First-principles data

Q: What does r²SCAN give for Fe2GaIr (F-43m)?
A: The ħω_p (intraband, unscreened) is 5.67 eV, the lowest bulk plasmon energy is 9.66 eV, the −ε′/ε″ (633 nm) is 0.23, the solar absorptance of an opaque sample is 41 %, the luminous transmittance T_lum for a 10 nm thin film is 22 % and the average interband ε₂ between 800 and 2500 nm is 18.

Q: What does r²SCAN give for Ir3Si2Zr (C2/m)?
A: The ħω_p (intraband, unscreened) is 2.41 eV, the minimum unscreened plasma energy over polarizations is 1.69 eV, the lowest bulk plasmon energy is 22.13 eV, the solar absorptance of an opaque sample is 49 %, the luminous transmittance T_lum for a 10 nm thin film is 22 % and the energy width ΔE of the hyperbolic window is 0.00 eV.

Q: What does r²SCAN give for MnTa5W4 (P4/mmm)?
A: The ħω_p (intraband, unscreened) is 6.67 eV, the minimum unscreened plasma energy over polarizations is 5.69 eV, the lowest bulk plasmon energy is 23.90 eV, the −ε′/ε″ (633 nm) is 0.07, the solar absorptance of an opaque sample is 36 % and the luminous transmittance T_lum for a 10 nm thin film is 24 %.

Q: What does r²SCAN+rVV10 give for Mn2SeTe2 (R-3m)?
A: The ħω_p (intraband, unscreened) is 3.35 eV, the minimum unscreened plasma energy over polarizations is 2.61 eV, the lowest bulk plasmon energy is 17.32 eV, the −ε′/ε″ (633 nm) is 0.04, the solar absorptance of an opaque sample is 52 % and the luminous transmittance T_lum for a 10 nm thin film is 45 %.

Q: What does r²SCAN give for La2ZnSi3 (Fmmm)?
A: The ħω_p (intraband, unscreened) is 2.67 eV, the minimum unscreened plasma energy over polarizations is 2.14 eV, the lowest bulk plasmon energy is 13.82 eV, the solar absorptance of an opaque sample is 46 %, the luminous transmittance T_lum for a 10 nm thin film is 31 % and the energy width ΔE of the hyperbolic window is 0.00 eV.

Task: estimate the r²SCAN result for Al2Au2Sn (I4/mmm).
Answer: ħω_p (intraband, unscreened) 8.10 eV, minimum unscreened plasma energy over polarizations 6.88 eV, lowest bulk plasmon energy 12.98 eV, −ε′/ε″ (633 nm) 0.88, solar absorptance of an opaque sample 23 % and luminous transmittance T_lum for a 10 nm thin film 17 %

Q: What does r²SCAN give for Cu2Sc5 (C2/c)?
A: The ħω_p (intraband, unscreened) is 1.50 eV, the minimum unscreened plasma energy over polarizations is 1.10 eV, the lowest bulk plasmon energy is 12.86 eV, the −ε′/ε″ (633 nm) is 0.11, the solar absorptance of an opaque sample is 45 % and the luminous transmittance T_lum for a 10 nm thin film is 27 %.

Q: What does r²SCAN give for Ni5S4 (I-42m)?
A: The ħω_p (intraband, unscreened) is 3.27 eV, the minimum unscreened plasma energy over polarizations is 3.00 eV, the lowest bulk plasmon energy is 3.87 eV, the width of the transparency window above the plasmon is 0.52 eV, the −ε′/ε″ (633 nm) is 0.58 and the solar absorptance of an opaque sample is 34 %.

Q: What does r²SCAN give for Y2PdGa (P21/m)?
A: The ħω_p (intraband, unscreened) is 2.89 eV, the minimum unscreened plasma energy over polarizations is 2.38 eV, the lowest bulk plasmon energy is 12.82 eV, the −ε′/ε″ (633 nm) is 0.51, the solar absorptance of an opaque sample is 41 % and the luminous transmittance T_lum for a 10 nm thin film is 38 %.

Q: What does r²SCAN give for Ca6GaZn (I4/mmm)?
A: The ħω_p (intraband, unscreened) is 3.36 eV, the minimum unscreened plasma energy over polarizations is 2.81 eV, the lowest bulk plasmon energy is 10.11 eV, the −ε′/ε″ (633 nm) is 1.7, the solar absorptance of an opaque sample is 29 % and the luminous transmittance T_lum for a 10 nm thin film is 59 %.

Task: estimate the r²SCAN result for Pt9Sc5Si7 (P-6).
Answer: ħω_p (intraband, unscreened) 1.36 eV, minimum unscreened plasma energy over polarizations 1.08 eV, lowest bulk plasmon energy 19.21 eV, solar absorptance of an opaque sample 50 %, luminous transmittance T_lum for a 10 nm thin film 20 % and energy width ΔE of the hyperbolic window 0.00 eV

Q: What does r²SCAN give for AgAu2Ca2Zn (Ibam)?
A: The ħω_p (intraband, unscreened) is 4.48 eV, the minimum unscreened plasma energy over polarizations is 3.10 eV, the lowest bulk plasmon energy is 7.85 eV, the −ε′/ε″ (633 nm) is 0.64, the solar absorptance of an opaque sample is 33 % and the luminous transmittance T_lum for a 10 nm thin film is 30 %.

Task: estimate the r²SCAN result for BiS4Sc8 (I4/m).
Answer: ħω_p (intraband, unscreened) 1.50 eV, minimum unscreened plasma energy over polarizations 1.44 eV, lowest bulk plasmon energy 17.19 eV, −ε′/ε″ (633 nm) 0.15, solar absorptance of an opaque sample 48 % and luminous transmittance T_lum for a 10 nm thin film 37 %

Task: estimate the r²SCAN result for La3Ag4Si4 (Immm).
Answer: ħω_p (intraband, unscreened) 2.84 eV, minimum unscreened plasma energy over polarizations 2.17 eV, lowest bulk plasmon energy 12.92 eV, solar absorptance of an opaque sample 51 %, luminous transmittance T_lum for a 10 nm thin film 30 % and energy width ΔE of the hyperbolic window 0.00 eV

Task: estimate the r²SCAN result for Hf5Nb (P-62m).
Answer: ħω_p (intraband, unscreened) 3.30 eV, minimum unscreened plasma energy over polarizations 3.09 eV, lowest bulk plasmon energy 9.45 eV, solar absorptance of an opaque sample 40 %, luminous transmittance T_lum for a 10 nm thin film 16 % and energy width ΔE of the hyperbolic window 0.00 eV

Task: estimate the r²SCAN result for CeRh2Sn (Amm2).
Answer: ħω_p (intraband, unscreened) 1.57 eV, minimum unscreened plasma energy over polarizations 1.30 eV, lowest bulk plasmon energy 10.50 eV, solar absorptance of an opaque sample 43 %, luminous transmittance T_lum for a 10 nm thin film 14 % and energy width ΔE of the hyperbolic window 0.00 eV